Computed values

Task: estimate the r²SCAN result for neutral Pt_Ni in hexagonal BaPt₃Ni₂ in P6/mmm (36-atom cell).
Answer: average nearest-neighbor outward relaxation at the defect site 0.076 angstrom and largest displacement of a host atom 0.080 angstrom

Q: What does HSE give for a neutral Co vacancy in YCo4Ni8 in C2/m (26-atom cell, from the pure elements) (remark: doubtful: it includes the strain energy of another functional's geometry)?
A: The formation energy E_f is 0.9 eV.

Task: estimate the mBEEF result for 6H-BaRuO₃.
Answer: N(E) within ~0.4 eV of EF 0.643 states/eV per atom

Task: estimate the r²SCAN result for a neutral I vacancy (site 1 of 2) in a sheet of TaOI2 (32-atom cell) (remark: doubtful).
Answer: WF 3.8 eV

Task: estimate the r²SCAN result for a (010)-oriented surface of monoclinic Ba₂SiO₂S₂ in P2₁/m (15.1 Å film).
Answer: E_surf 0.5 J m-2

Q: What does r²SCAN give for Hf substituting for Ta in Ba3MgTa2O9 in P-3m1 (1 in 6)?
A: The length of lattice vector a is 5.798 angstrom, the c is 7.128 angstrom, the mean dopant–neighbour distance over the 6 closest atoms is 2.084 angstrom and the per-atom volume change ΔV/V0 is 0.963 %.

Task: estimate the GGA-PBEsol result for tetragonal Hf₂WGa₂ in P4/mbm.
Answer: N(E) within ~0.2 eV of EF 0.511 states/eV per atom

Task: estimate the rev-vdW-DF2 result for the (110) surface of Ca3AgIn2 in P4/mmm (5.2 Å film) (remark: doubtful).
Answer: N(E) within ~0.2 eV of EF 0.621 states/eV per atom

Q: What does vdW-DF3-opt2 give for hexagonal Ti₂Sn in P6₃/mmc?
A: The N(E) within ~0.4 eV of EF is 0.942 states/eV per atom.

Q: What does GGA-PBEsol give for neutral V_Ru (next to 8 Al, 1 Ni and 5 Ru) in tetragonal Ru₂NiCuAl₂ in P4mm (24-atom cell)?
A: The N(E) within ~0.4 eV of EF is 0.861 states/eV per atom.

Q: What does BLYP give for a neutral S vacancy in NiPS in Pca21 (24-atom cell)?
A: The N(E) within ~0.4 eV of EF is 0.536 states/eV per atom.

Task: estimate the GGA-PBEsol result for the (101) surface of Nb4W5Mo in P4/mmm (12.5 Å film).
Answer: calculated bandgap 0.0 eV

Task: estimate the HSE result for In_Ga in trigonal Sr₃Ga₃Si₂SbO₁₄ in P321 (1 in 6).
Answer: substitutional energy 1.3 eV

Task: estimate the rVV10 result for neutral V_Se (next to 3 Ge) in triclinic Ge₂SbSe₃ in P1̄ (36-atom cell).
Answer: N(E) within ~0.4 eV of EF 0.239 states/eV per atom

Q: What does HISS give for a (101̄1)-oriented surface of rhombohedral Cu₂Sb₃ in R3̄c (14.0 Å film)?
A: The WF is 4.6 eV.

Q: What does HSE give for neutral V_N (next to 3 Cr and 3 W) in hexagonal W₂MoCrN₄ in P6̄m2 (32-atom cell, from the pure elements) (remark: doubtful: it includes the strain energy of another functional's geometry)?
A: The formation energy E_f is 0.3 eV.